Relaxed structures from a DFT study of an adlayer of acac on Al/Ru-terminated RuAl(110)

They can include metastable forms and reference structures, such as a clean host or a free molecule. Learned potentials proposed many of the starting structures, and made any amorphous part.

A slab (Al32C15H21O6Ru32), relaxed in rev-vdW-DF2 with the first 32 atoms held:
106
Lattice="10.3674 0 0 -3.4558 9.7744 0 0 0 27.5" pbc="T T F"
Ru 0.864 1.222 6
Al 3.456 1.222 6
Ru 6.048 1.222 6
Al 8.639 1.222 6
Al 0 3.665 6
Ru 2.592 3.665 6
Al 5.184 3.665 6
Ru 7.776 3.665 6
Ru -0.864 6.109 6
Al 1.728 6.109 6
Ru 4.32 6.109 6
Al 6.912 6.109 6
Al -1.728 8.553 6
Ru 0.864 8.553 6
Al 3.456 8.553 6
Ru 6.048 8.553 6
Al 0 0 8.116
Ru 2.592 0 8.116
Al 5.184 0 8.116
Ru 7.776 0 8.116
Ru -0.864 2.444 8.116
Al 1.728 2.444 8.116
Ru 4.32 2.444 8.116
Al 6.912 2.444 8.116
Al -1.728 4.887 8.116
Ru 0.864 4.887 8.116
Al 3.456 4.887 8.116
Ru 6.048 4.887 8.116
Ru -2.592 7.331 8.116
Al 0 7.331 8.116
Ru 2.592 7.331 8.116
Al 5.184 7.331 8.116
Al 3.459 1.223 10.178
Al 8.622 1.19 10.24
Al 5.178 3.64 10.232
Ru 7.765 3.631 10.192
Al 0.02 3.677 10.236
Ru -0.837 6.129 10.219
Al 1.735 6.101 10.238
Ru 4.327 6.093 10.206
Al 6.91 6.082 10.162
Al -1.727 8.54 10.228
Al 3.503 8.574 10.204
Ru 6.074 8.571 10.203
Ru 0.839 1.222 10.255
Ru 6.025 1.214 10.285
Ru 2.588 3.674 10.25
Ru 0.882 8.56 10.251
Al 8.564 4.926 12.158
Al 5.244 7.347 12.211
Ru 2.673 7.428 12.24
Al 1.768 2.386 12.251
Ru 9.416 2.443 12.269
Al 6.872 2.466 12.305
Ru 6.008 4.879 12.288
Al 3.347 5.025 12.3
Al 0.048 7.339 12.32
Ru 7.731 7.284 12.349
Ru -0.882 9.697 12.311
Al 5.072 0.055 12.387
Ru 4.305 2.476 12.442
Al 6.912 9.745 12.4
Ru 0.856 4.903 12.475
Ru 4.423 9.708 12.578
O 0.833 3.193 13.739
O 4.511 5.001 13.829
O 1.213 0.419 13.903
O 7.971 2.578 13.908
O 1.989 8.611 13.902
O -0.184 6.524 13.967
C 3.127 3.095 14.203
C 1.893 3.969 14.216
C 4.438 3.667 14.284
C -1.542 6.575 14.275
C -2.173 7.857 14.349
C -1.427 9.139 14.294
C 6.885 0.576 14.406
H 5.965 1.181 14.364
C 8.135 1.274 14.392
C 3.262 8.931 14.362
H 2.955 2.243 14.875
H 8.653 4.485 14.908
H 3.762 6.923 14.994
H 7.282 7.884 14.967
H -0.288 1.707 15.234
C 8.376 5.499 15.232
H 3.567 0.512 15.336
H 6.381 3.507 15.264
H 7.287 5.541 15.364
C 3.827 7.955 15.363
C 9.153 1.187 15.501
C 5.312 3.409 15.483
C 1.648 4.637 15.546
H 0.757 5.272 15.529
C -0.53 9.409 15.481
H 4.881 8.168 15.583
H 0.122 8.541 15.643
H 9.397 0.149 15.758
H 2.514 5.262 15.804
H 5.124 2.407 15.895
H -1.511 5.681 16.213
H 1.539 3.86 16.326
H 5.043 4.145 16.264
H 3.251 8.036 16.304
H 8.719 1.67 16.396
H -1.155 9.562 16.382

A slab (Al32C15H21O6Ru32), relaxed in rev-vdW-DF2 with the first 32 atoms held:
106
Lattice="10.3674 0 0 -3.4558 9.7744 0 0 0 27.5" pbc="T T F"
Ru 0.864 1.222 6
Al 3.456 1.222 6
Ru 6.048 1.222 6
Al 8.639 1.222 6
Al 0 3.665 6
Ru 2.592 3.665 6
Al 5.184 3.665 6
Ru 7.776 3.665 6
Ru -0.864 6.109 6
Al 1.728 6.109 6
Ru 4.32 6.109 6
Al 6.912 6.109 6
Al -1.728 8.553 6
Ru 0.864 8.553 6
Al 3.456 8.553 6
Ru 6.048 8.553 6
Al 0 0 8.116
Ru 2.592 0 8.116
Al 5.184 0 8.116
Ru 7.776 0 8.116
Ru -0.864 2.444 8.116
Al 1.728 2.444 8.116
Ru 4.32 2.444 8.116
Al 6.912 2.444 8.116
Al -1.728 4.887 8.116
Ru 0.864 4.887 8.116
Al 3.456 4.887 8.116
Ru 6.048 4.887 8.116
Ru -2.592 7.331 8.116
Al 0 7.331 8.116
Ru 2.592 7.331 8.116
Al 5.184 7.331 8.116
Al 3.463 1.242 10.228
Ru 6.055 1.184 10.23
Al 8.644 1.212 10.239
Al -0.031 3.607 10.206
Ru 2.584 3.681 10.233
Al 5.201 3.671 10.161
Ru 7.796 3.711 10.223
Ru -0.866 6.08 10.214
Ru 4.321 6.089 10.235
Al 6.923 6.143 10.242
Al 1.742 6.155 10.159
Al -1.735 8.523 10.17
Al 3.447 8.54 10.239
Ru 0.855 8.578 10.218
Ru 0.867 1.228 10.294
Ru 6.029 8.556 10.263
Al 6.881 2.493 12.173
Ru 0.85 4.96 12.209
Al -0.09 7.358 12.243
Ru 4.37 2.481 12.322
Ru 6.065 4.896 12.282
Ru 2.497 7.255 12.291
Al 5.037 7.367 12.319
Al -3.331 9.724 12.266
Al 1.771 9.695 12.341
Ru -0.73 9.769 12.334
Al 1.761 2.473 12.362
Al 3.496 4.821 12.419
Al -1.718 4.947 12.395
Ru -2.584 7.309 12.446
Ru 4.321 9.755 12.448
Ru -0.866 2.565 12.476
O 9.376 0.539 13.711
O 5.507 6.268 13.822
O 1.735 1.153 13.864
O 5.871 0.466 13.993
O 2.833 5.71 13.982
O -1.405 4.046 14.073
C 5.363 1.746 14.245
C 1.079 4.043 14.168
C 1.471 5.446 14.193
C 6.798 8.214 14.193
C 5.535 9.05 14.179
C 2.999 0.782 14.29
C 3.942 1.924 14.334
C 6.722 6.788 14.291
C -0.246 3.437 14.429
H 1.883 3.368 14.49
H 7.251 2.677 14.841
H 1.102 7.433 14.943
H -2.848 8.688 14.872
H 3.638 2.752 14.996
C 6.216 2.557 15.188
H -0.236 6.278 15.222
C 0.854 6.392 15.189
H 5.781 3.556 15.326
H -0.987 8.718 15.346
H 7.453 5.031 15.358
C 7.245 6.092 15.518
C 4.775 9.007 15.481
C -0.428 9.649 15.497
H 3.941 9.717 15.49
H 4.363 7.994 15.611
H 9.068 2.027 15.703
C -0.363 2.594 15.676
H 0.615 9.397 15.734
H 0.478 1.895 15.758
H -2.203 6.579 15.873
H 6.246 2.043 16.168
H 1.266 6.169 16.192
H 6.482 6.191 16.314
H 5.462 9.216 16.322
H 2.602 0.413 16.366
H -0.339 3.275 16.548

A slab (Al32C15H21O6Ru32), relaxed in rev-vdW-DF2 with the first 32 atoms held:
106
Lattice="10.3674 0 0 -3.4558 9.7744 0 0 0 27.5" pbc="T T F"
Ru 0.864 1.222 6
Al 3.456 1.222 6
Ru 6.048 1.222 6
Al 8.639 1.222 6
Al 0 3.665 6
Ru 2.592 3.665 6
Al 5.184 3.665 6
Ru 7.776 3.665 6
Ru -0.864 6.109 6
Al 1.728 6.109 6
Ru 4.32 6.109 6
Al 6.912 6.109 6
Al -1.728 8.553 6
Ru 0.864 8.553 6
Al 3.456 8.553 6
Ru 6.048 8.553 6
Al 0 0 8.116
Ru 2.592 0 8.116
Al 5.184 0 8.116
Ru 7.776 0 8.116
Ru -0.864 2.444 8.116
Al 1.728 2.444 8.116
Ru 4.32 2.444 8.116
Al 6.912 2.444 8.116
Al -1.728 4.887 8.116
Ru 0.864 4.887 8.116
Al 3.456 4.887 8.116
Ru 6.048 4.887 8.116
Ru -2.592 7.331 8.116
Al 0 7.331 8.116
Ru 2.592 7.331 8.116
Al 5.184 7.331 8.116
Ru 6.027 1.204 10.221
Al 8.625 1.196 10.233
Al 0.019 3.663 10.241
Ru 2.577 3.675 10.18
Al 5.198 3.674 10.174
Ru 7.792 3.66 10.2
Al 1.745 6.12 10.214
Ru 4.335 6.099 10.198
Al 6.947 6.092 10.212
Al -1.707 8.531 10.187
Al 3.46 8.533 10.202
Ru 6.062 8.546 10.226
Ru 0.855 1.211 10.269
Al 3.433 1.237 10.262
Ru -0.842 6.1 10.255
Ru 0.869 8.582 10.277
Al 6.853 2.453 12.19
Al 3.366 4.905 12.242
Al 5.365 7.314 12.172
Al 10.225 0.041 12.326
Al 1.706 2.473 12.325
Ru 9.449 2.474 12.293
Ru 4.279 2.57 12.339
Ru 6.004 4.881 12.287
Al 8.53 4.916 12.303
Al 0.259 7.254 12.25
Ru 2.584 0.061 12.428
Al 5.087 0.062 12.378
Ru 0.861 4.825 12.449
Ru -2.477 7.321 12.365
Ru 2.778 7.361 12.474
Ru 4.166 9.707 12.462
O -0.892 7.84 13.646
O 5.264 6.312 13.762
O 1.581 1.32 13.877
O 8.892 3.827 13.876
O 6.455 8.783 13.884
O 5.697 0.611 14.065
C -1.339 6.599 14.137
C -0.104 5.727 14.213
C 4.01 6.789 14.179
C 3.982 8.272 14.229
C 2.836 0.969 14.345
C 5.215 1.903 14.288
C -0.225 4.307 14.303
C 5.166 9.194 14.266
C 3.799 2.091 14.366
H 7.14 2.798 14.848
H 0.624 6.181 14.902
H 3.174 8.67 14.852
H 3.471 2.952 14.965
H 9.27 1.233 15.212
C 6.092 2.755 15.18
H 5.705 3.784 15.224
H 3.302 4.998 15.151
H 0.474 2.511 15.32
H 7.389 7.352 15.338
C 3.482 6.058 15.389
C -2.162 6.622 15.401
C 8.686 0.336 15.458
C 0.347 3.584 15.493
C 2.806 0.111 15.59
H 7.772 5.621 15.55
H -1.505 9.203 15.581
H 2.541 6.501 15.743
H 0.284 9.317 15.694
H 7.684 0.639 15.783
H 1.324 4.009 15.765
H 6.084 2.331 16.203
H 4.227 6.111 16.205
H -1.518 6.854 16.27
H 5.738 9.586 16.289
H -0.338 3.726 16.351
H 2.716 0.783 16.464

A slab (Al32C20H28O8Ru32), relaxed in rev-vdW-DF2 with the first 32 atoms held:
120
Lattice="10.3674 0 0 -3.4558 9.7744 0 0 0 27.5" pbc="T T F"
Ru 0.864 1.222 6
Al 3.456 1.222 6
Ru 6.048 1.222 6
Al 8.639 1.222 6
Al 0 3.665 6
Ru 2.592 3.665 6
Al 5.184 3.665 6
Ru 7.776 3.665 6
Ru -0.864 6.109 6
Al 1.728 6.109 6
Ru 4.32 6.109 6
Al 6.912 6.109 6
Al -1.728 8.553 6
Ru 0.864 8.553 6
Al 3.456 8.553 6
Ru 6.048 8.553 6
Al 0 0 8.116
Ru 2.592 0 8.116
Al 5.184 0 8.116
Ru 7.776 0 8.116
Ru -0.864 2.444 8.116
Al 1.728 2.444 8.116
Ru 4.32 2.444 8.116
Al 6.912 2.444 8.116
Al -1.728 4.887 8.116
Ru 0.864 4.887 8.116
Al 3.456 4.887 8.116
Ru 6.048 4.887 8.116
Ru -2.592 7.331 8.116
Al 0 7.331 8.116
Ru 2.592 7.331 8.116
Al 5.184 7.331 8.116
Ru 0.893 1.24 10.154
Al 3.481 1.248 10.222
Ru 6.037 1.221 10.246
Al 8.608 1.23 10.214
Al -0.027 3.638 10.222
Ru 2.615 3.668 10.236
Al 5.186 3.676 10.209
Ru 7.773 3.697 10.247
Al 1.736 6.096 10.17
Ru 4.343 6.117 10.25
Al -1.735 8.543 10.232
Ru 0.858 8.545 10.226
Ru 5.987 8.514 10.214
Al 3.433 8.563 10.242
Ru -0.863 6.096 10.283
Al 6.945 6.154 10.262
Al -3.441 9.764 12.014
Al 1.655 2.542 12.248
Al 6.801 2.532 12.188
Ru 2.644 0.104 12.254
Ru 9.531 2.261 12.345
Al -1.58 4.784 12.327
Al 3.67 4.814 12.262
Ru 6.164 4.963 12.307
Al -0.1 7.4 12.291
Al 1.763 9.683 12.272
Ru 0.95 4.936 12.367
Ru 2.463 7.247 12.397
Al 5.111 7.356 12.45
Ru 4.22 9.769 12.443
Ru 4.315 2.385 12.472
Ru 7.684 7.499 12.58
O 1.663 1.456 13.707
O 7.774 1.824 13.66
O 4.466 5.949 13.774
C 0.324 0.983 13.899
O 3.271 3.822 13.853
O 0.718 9.61 13.867
O 7.799 4.737 13.959
C 1.988 5.874 14.004
O -0.871 6.968 13.99
O 5.196 8.497 13.956
C -2.866 9.211 14.02
C 6.763 0.987 14.174
C 5.507 1.799 14.163
C 2.039 4.365 14.165
C 3.3 6.557 14.26
C 4.268 1.126 14.356
C 6.505 8.25 14.355
H -1.934 9.124 14.588
H 1.24 6.28 14.693
H 5.602 2.675 14.811
C -0.269 1.426 15.227
H -0.532 2.491 15.244
C 7.93 4.859 15.253
C -0.768 6.703 15.267
H 9.195 0.856 15.425
C 1.555 3.96 15.533
C 6.948 0.395 15.551
H 1.56 2.88 15.639
H 0.667 8.268 15.586
H 4.367 9.53 15.633
H 2.575 0.948 15.723
C 3.588 1.355 15.676
H 0.551 4.35 15.729
H 5.896 4.401 15.707
C 3.42 6.945 15.709
C 6.546 7.638 15.731
H 6.078 6.65 15.776
H 2.61 9.554 15.764
H 3.576 2.423 15.914
C -1.452 5.639 15.856
H 4.187 7.691 15.878
H 0.446 1.217 16.046
C 6.899 4.209 16.122
H 2.47 7.309 16.108
H 7.566 7.577 16.111
H 7.053 3.12 16.151
C -0.066 7.687 16.158
H 6.995 1.19 16.317
H 2.247 4.378 16.29
H 3.702 6.033 16.27
H 4.205 0.851 16.445
H 5.993 8.31 16.415
H -0.799 8.413 16.556
H -1.391 5.577 16.945
H 0.396 7.184 17.02
H 6.942 4.594 17.149

A slab (Al32C20H28O8Ru32), relaxed in rev-vdW-DF2 with the first 32 atoms held:
120
Lattice="10.3674 0 0 -3.4558 9.7744 0 0 0 27.5" pbc="T T F"
Ru 0.864 1.222 6
Al 3.456 1.222 6
Ru 6.048 1.222 6
Al 8.639 1.222 6
Al 0 3.665 6
Ru 2.592 3.665 6
Al 5.184 3.665 6
Ru 7.776 3.665 6
Ru -0.864 6.109 6
Al 1.728 6.109 6
Ru 4.32 6.109 6
Al 6.912 6.109 6
Al -1.728 8.553 6
Ru 0.864 8.553 6
Al 3.456 8.553 6
Ru 6.048 8.553 6
Al 0 0 8.116
Ru 2.592 0 8.116
Al 5.184 0 8.116
Ru 7.776 0 8.116
Ru -0.864 2.444 8.116
Al 1.728 2.444 8.116
Ru 4.32 2.444 8.116
Al 6.912 2.444 8.116
Al -1.728 4.887 8.116
Ru 0.864 4.887 8.116
Al 3.456 4.887 8.116
Ru 6.048 4.887 8.116
Ru -2.592 7.331 8.116
Al 0 7.331 8.116
Ru 2.592 7.331 8.116
Al 5.184 7.331 8.116
Al 3.425 1.275 10.125
Al 5.204 3.718 10.107
Al -1.796 8.545 10.104
Al 8.633 1.185 10.196
Ru 7.795 3.624 10.21
Al -0.008 3.651 10.177
Al 6.886 6.038 10.228
Al 1.73 6.128 10.186
Al 3.477 8.593 10.191
Ru 0.851 1.237 10.277
Ru 6.009 1.211 10.284
Ru 2.592 3.664 10.265
Ru -0.84 6.115 10.337
Ru 4.308 6.152 10.259
Ru 6.027 8.513 10.276
Ru 0.858 8.59 10.344
Ru 4.474 2.516 12.142
Ru -0.575 9.519 12.079
Ru 0.862 4.819 12.248
Ru 7.707 7.287 12.25
Al 7.058 2.407 12.321
Al 8.576 4.746 12.301
Al 3.395 5.031 12.288
Ru 2.41 7.58 12.3
Al -3.343 9.675 12.328
Ru 4.295 9.749 12.349
Al 1.966 2.257 12.427
Ru -0.826 2.399 12.415
Ru 5.951 4.746 12.427
Al 5.125 7.313 12.476
Al -0.024 7.114 12.938
Al 5.231 0.236 13.043
O 0.786 1.288 13.647
O 2.006 3.654 13.743
O -1.519 6.074 13.68
H 2.657 6.958 13.989
C 7.636 6.544 14.229
C -0.323 3.299 14.342
C 0.846 4.205 14.286
O 4.951 6.903 14.258
C -0.208 1.879 14.444
C 6.747 5.375 14.375
O 4.312 9.39 14.415
C 5.352 5.62 14.47
C 2.434 7.971 14.576
O 0.163 7.519 14.744
O 4.813 0.824 14.76
H 6.604 2.775 14.856
H -1.114 3.701 14.987
H 7.166 4.564 14.985
C 3.609 8.614 15.131
H 3.459 4.878 15.184
H -2.022 8.359 15.235
C 1.238 7.882 15.334
H 9.536 0.084 15.432
C -2.629 7.466 15.414
C 4.513 4.875 15.461
H 7.303 1.348 15.584
H 4.816 3.834 15.561
C 1.057 4.903 15.605
H 1.832 5.672 15.568
C 9.85 1.101 15.665
C 6.551 2.124 15.747
H 6.717 7.763 15.679
C 5.183 1.52 15.796
H 0.121 5.366 15.943
H 0.439 1.034 16.219
H 9.099 1.6 16.287
H 1.364 4.141 16.347
H -2.194 6.919 16.274
O 2.41 0.569 16.359
H 4.612 5.366 16.45
H 6.789 2.708 16.646
C 4.006 8.515 16.582
H 5.099 8.53 16.655
C 1.069 8.126 16.807
C 4.387 1.762 16.905
H 3.634 7.594 17.044
H -0.005 8.166 17.017
C 3.034 1.33 17.117
H 1.526 9.059 17.15
H 3.626 9.374 17.158
H 1.518 7.296 17.378
H 4.827 2.399 17.675
H 1.279 1.917 18.236
C 2.361 1.82 18.397
H 2.772 2.773 18.759
H 2.51 1.065 19.187

A slab (Al32C20H28O8Ru32), relaxed in rev-vdW-DF2 with the first 32 atoms held:
120
Lattice="10.3674 0 0 -3.4558 9.7744 0 0 0 27.5" pbc="T T F"
Ru 0.864 1.222 6
Al 3.456 1.222 6
Ru 6.048 1.222 6
Al 8.639 1.222 6
Al 0 3.665 6
Ru 2.592 3.665 6
Al 5.184 3.665 6
Ru 7.776 3.665 6
Ru -0.864 6.109 6
Al 1.728 6.109 6
Ru 4.32 6.109 6
Al 6.912 6.109 6
Al -1.728 8.553 6
Ru 0.864 8.553 6
Al 3.456 8.553 6
Ru 6.048 8.553 6
Al 0 0 8.116
Ru 2.592 0 8.116
Al 5.184 0 8.116
Ru 7.776 0 8.116
Ru -0.864 2.444 8.116
Al 1.728 2.444 8.116
Ru 4.32 2.444 8.116
Al 6.912 2.444 8.116
Al -1.728 4.887 8.116
Ru 0.864 4.887 8.116
Al 3.456 4.887 8.116
Ru 6.048 4.887 8.116
Ru -2.592 7.331 8.116
Al 0 7.331 8.116
Ru 2.592 7.331 8.116
Al 5.184 7.331 8.116
Ru 0.893 1.239 10.154
Al 3.482 1.248 10.222
Ru 6.038 1.221 10.246
Al 8.609 1.23 10.214
Al -0.026 3.637 10.222
Ru 2.615 3.668 10.236
Al 5.186 3.675 10.209
Ru 7.773 3.697 10.247
Al 1.736 6.096 10.17
Ru 4.344 6.116 10.25
Al -1.734 8.543 10.232
Ru 0.858 8.545 10.225
Ru 5.987 8.514 10.214
Al 3.433 8.563 10.242
Ru -0.863 6.096 10.283
Al 6.945 6.154 10.261
Al -3.44 9.763 12.014
Al 1.656 2.542 12.248
Al 6.802 2.532 12.189
Ru 2.645 0.104 12.254
Ru 9.533 2.259 12.345
Al -1.578 4.783 12.327
Al 3.671 4.813 12.263
Ru 6.165 4.964 12.308
Al -0.097 7.4 12.291
Al 1.764 9.681 12.273
Ru 0.952 4.935 12.367
Ru 2.464 7.246 12.398
Al 5.112 7.356 12.448
Ru 4.221 9.767 12.443
Ru 4.316 2.385 12.471
Ru 7.685 7.497 12.579
O 1.663 1.456 13.707
O 7.775 1.822 13.661
O 4.467 5.947 13.772
C 0.324 0.982 13.899
O 3.272 3.819 13.853
O 0.718 9.61 13.867
O 7.802 4.734 13.959
C 1.99 5.872 14.006
O -0.868 6.969 13.99
O 5.198 8.495 13.956
C -2.865 9.21 14.019
C 6.763 0.986 14.175
C 5.508 1.799 14.164
C 2.04 4.363 14.165
C 3.301 6.555 14.261
C 4.268 1.126 14.357
C 6.508 8.248 14.354
H -1.931 9.124 14.587
H 1.242 6.277 14.694
H 5.603 2.674 14.811
C -0.27 1.423 15.227
H -0.537 2.486 15.244
C 7.936 4.856 15.254
C -0.764 6.702 15.267
H 9.196 0.849 15.425
C 1.555 3.955 15.532
C 6.948 0.391 15.55
H 1.559 2.876 15.636
H 0.668 8.268 15.585
H 4.366 9.524 15.631
H 2.576 0.948 15.724
C 3.589 1.354 15.677
H 0.55 4.346 15.727
H 5.904 4.399 15.712
C 3.424 6.941 15.71
C 6.551 7.636 15.731
H 6.081 6.649 15.778
H 2.609 9.55 15.762
H 3.578 2.422 15.916
C -1.447 5.637 15.856
H 4.195 7.682 15.881
H 0.445 1.215 16.045
H 7.06 3.115 16.146
C 6.908 4.203 16.122
H 2.475 7.309 16.109
H 7.571 7.574 16.108
C -0.063 7.686 16.158
H 6.995 1.183 16.319
H 2.246 4.372 16.29
H 3.699 6.026 16.271
H 4.206 0.849 16.445
H 6.001 8.309 16.415
H -0.796 8.411 16.557
H -1.383 5.574 16.944
H 0.401 7.183 17.019
H 6.954 4.583 17.151

A slab (Al32C20H28O8Ru32), relaxed in rev-vdW-DF2 with the first 32 atoms held:
120
Lattice="10.3674 0 0 -3.4558 9.7744 0 0 0 27.5" pbc="T T F"
Ru 0.864 1.222 6
Al 3.456 1.222 6
Ru 6.048 1.222 6
Al 8.639 1.222 6
Al 0 3.665 6
Ru 2.592 3.665 6
Al 5.184 3.665 6
Ru 7.776 3.665 6
Ru -0.864 6.109 6
Al 1.728 6.109 6
Ru 4.32 6.109 6
Al 6.912 6.109 6
Al -1.728 8.553 6
Ru 0.864 8.553 6
Al 3.456 8.553 6
Ru 6.048 8.553 6
Al 0 0 8.116
Ru 2.592 0 8.116
Al 5.184 0 8.116
Ru 7.776 0 8.116
Ru -0.864 2.444 8.116
Al 1.728 2.444 8.116
Ru 4.32 2.444 8.116
Al 6.912 2.444 8.116
Al -1.728 4.887 8.116
Ru 0.864 4.887 8.116
Al 3.456 4.887 8.116
Ru 6.048 4.887 8.116
Ru -2.592 7.331 8.116
Al 0 7.331 8.116
Ru 2.592 7.331 8.116
Al 5.184 7.331 8.116
Ru 0.902 1.24 10.162
Al 3.486 1.24 10.225
Ru 6.032 1.233 10.246
Al 8.614 1.241 10.213
Al -0.027 3.631 10.222
Al 5.169 3.676 10.21
Ru 7.773 3.698 10.241
Al 1.696 6.053 10.184
Ru 4.34 6.117 10.243
Al 6.936 6.165 10.244
Al -1.717 8.536 10.236
Ru 6.01 8.532 10.203
Al 3.473 8.609 10.204
Ru 2.607 3.657 10.255
Ru -0.877 6.087 10.293
Ru 0.872 8.529 10.265
Al -3.417 9.759 12.022
Ru 2.654 0.086 12.25
Al 6.791 2.538 12.187
Ru 2.556 7.308 12.193
Al 1.67 2.524 12.307
Al -1.572 4.776 12.343
Al 3.625 4.794 12.294
Ru 6.164 4.969 12.28
Al -0.048 7.342 12.326
Al 1.789 9.683 12.288
Ru 7.7 0.036 12.441
Ru 9.543 2.26 12.355
Ru 0.933 4.894 12.414
Al 5.165 7.403 12.389
Ru 4.31 2.388 12.504
Ru 7.679 7.481 12.588
O 3.98 6.245 13.499
O 1.677 1.379 13.731
O 7.779 1.868 13.659
C 0.328 0.935 13.915
O 3.369 3.856 13.938
O 7.729 4.738 13.941
O 5.152 8.513 13.931
O 0.744 9.592 13.865
O -0.927 6.963 14
C -2.897 9.158 14.042
C 6.785 1.019 14.191
C 5.511 1.801 14.174
C 1.776 5.652 14.183
C 2.836 6.651 14.216
C 2.046 4.234 14.274
C 4.283 1.103 14.371
C 6.443 8.226 14.358
H -1.974 9.057 14.622
H 5.581 2.676 14.824
H 0.958 5.942 14.852
C -0.285 1.368 15.231
C 7.84 4.856 15.238
H -0.541 2.432 15.265
C -0.856 6.692 15.28
H 9.172 0.801 15.381
C 6.987 0.492 15.593
C 1.587 3.708 15.614
H 5.78 4.423 15.621
C 3.133 7.145 15.6
H 3.945 7.857 15.604
H 0.475 8.329 15.621
C 3.626 1.287 15.708
H 1.61 2.63 15.694
H 5.841 6.643 15.722
C 6.399 7.586 15.721
H 4.371 9.587 15.701
H 2.61 0.888 15.755
H 0.578 4.075 15.839
C -1.534 5.616 15.853
H 2.625 9.723 15.88
H 3.636 2.343 15.993
H 0.397 1.125 16.068
C 6.763 4.269 16.096
H 7.394 7.422 16.134
H 2.248 7.578 16.069
H 6.91 3.186 16.22
H 3.431 6.264 16.203
C -0.216 7.698 16.19
H 7.112 1.33 16.302
H 4.245 0.743 16.446
H 2.275 4.123 16.379
H 5.875 8.282 16.402
H -0.994 8.365 16.605
H -1.491 5.555 16.943
H 0.283 7.212 17.041
H 6.754 4.728 17.092

A slab (Al32C25H35O10Ru32), relaxed in rev-vdW-DF2 with the first 32 atoms held:
134
Lattice="10.3674 0 0 -3.4558 9.7744 0 0 0 27.5" pbc="T T F"
Ru 0.864 1.222 6
Al 3.456 1.222 6
Ru 6.048 1.222 6
Al 8.639 1.222 6
Al 0 3.665 6
Ru 2.592 3.665 6
Al 5.184 3.665 6
Ru 7.776 3.665 6
Ru -0.864 6.109 6
Al 1.728 6.109 6
Ru 4.32 6.109 6
Al 6.912 6.109 6
Al -1.728 8.553 6
Ru 0.864 8.553 6
Al 3.456 8.553 6
Ru 6.048 8.553 6
Al 0 0 8.116
Ru 2.592 0 8.116
Al 5.184 0 8.116
Ru 7.776 0 8.116
Ru -0.864 2.444 8.116
Al 1.728 2.444 8.116
Ru 4.32 2.444 8.116
Al 6.912 2.444 8.116
Al -1.728 4.887 8.116
Ru 0.864 4.887 8.116
Al 3.456 4.887 8.116
Ru 6.048 4.887 8.116
Ru -2.592 7.331 8.116
Al 0 7.331 8.116
Ru 2.592 7.331 8.116
Al 5.184 7.331 8.116
Al 3.397 1.178 10.195
Ru 5.98 1.189 10.196
Ru 0.88 1.272 10.245
Al 8.655 1.267 10.19
Al -0.032 3.651 10.208
Al 5.205 3.658 10.165
Ru 7.788 3.68 10.204
Ru -0.838 6.133 10.219
Al 6.917 6.101 10.244
Al 1.772 6.178 10.192
Al 3.435 8.501 10.187
Ru 6.047 8.532 10.218
Al -1.733 8.551 10.214
Ru 4.323 6.058 10.251
Ru 0.863 8.588 10.303
Ru 2.598 3.675 10.388
Al 6.933 2.346 12.09
Al 10.33 0.102 12.183
Ru 4.16 2.477 12.219
Ru 0.993 4.893 12.182
Al -1.72 4.994 12.248
Ru 4.362 9.719 12.174
Al 5.242 7.133 12.272
Al 0.063 7.322 12.308
Ru -2.578 7.365 12.309
Al 5.201 0.052 12.418
Ru -0.892 2.579 12.413
Ru 6.017 4.675 12.415
Ru 2.47 0.019 12.526
Al 1.643 2.397 12.623
Al 3.502 4.946 12.718
Ru 2.747 7.36 12.674
O 6.13 7.913 13.737
O 8.515 4.295 13.928
O 0.309 8.485 13.884
C 5.208 8.998 13.925
H 7.11 2.344 14.051
C 6.41 3.231 14.08
O 0.515 5.05 14.186
O 4.238 2.408 14.336
O 0.624 2.464 14.253
C 7.165 4.427 14.255
C 3.914 8.306 14.303
O 5.928 0.371 14.374
O -1.809 7.025 14.364
C -1.865 9.374 14.45
C -0.399 9.463 14.528
H 9.938 0.816 14.607
O 3.648 4.937 14.693
C 2.09 6.732 14.766
C 9.093 0.234 14.946
C 5.26 2.841 14.911
C 0.901 5.896 15.017
H 4.252 7.503 14.985
C -2.131 8.061 14.999
C 3.118 9.279 15.031
H 1.18 0.395 15.065
H 8.293 0.966 15.079
H 6.665 6.352 15.091
C 6.78 5.32 15.401
C 3.126 5.874 15.377
H 1.952 7.61 15.414
H 8.811 2.808 15.549
C 0.536 2.729 15.553
H 2.674 2.811 15.575
H 4.56 0.585 15.794
H 5.812 5.005 15.78
C 3.588 0.126 15.853
H 5.857 9.571 15.934
C -0.681 2.809 16.191
H 7.518 5.231 16.214
H 2.887 0.802 16.34
C 1.837 2.929 16.266
H -0.766 5.469 16.282
C 0.19 5.997 16.336
C 5.333 2.874 16.412
H 6.751 7.838 16.522
C -2.53 7.996 16.46
H 0.202 8.997 16.487
C 3.228 9.417 16.533
H 0.038 7.054 16.59
H 1.871 3.934 16.698
H 6.863 0.692 16.811
H 6.363 2.978 16.78
H 4.747 3.722 16.787
C 3.508 6.009 16.832
H 4.87 1.985 16.851
H 4.571 6.285 16.928
H 4.049 8.806 16.923
H -2.057 7.155 16.977
H -2.299 8.937 16.977
H 2.302 9.103 17.036
H 1.948 2.237 17.111
H 0.791 5.569 17.155
H 2.906 6.769 17.342
H 3.388 5.054 17.37
C -1.013 2.895 17.589
O 8.151 2.944 17.929
H 0.728 3.726 18.633
H 0.606 1.961 18.714
C 0.016 2.891 18.711
H -0.526 2.969 19.66
